With r²SCAN+rVV10, we obtain for F-43m TiPtSn(110) on P21/m TiS3(001) a work per unit area to separate the interface into two free surfaces of 1.16 J/m2, a shortest interfacial contact distance of 2.45 angstrom and an interface dipole of -0.77 eV.